Formula; Case; Theory; Remark; Segregation energy from a substitutional site in bulk NiAl (negative if bound) [eV]
Mo_Al at the Σ5 (310)[001] STGB of CsCl-type NiAl; substituting on the most open Al site, one solute atom per 0.78 nm²; r2SCAN; not checked against measurements; -0.45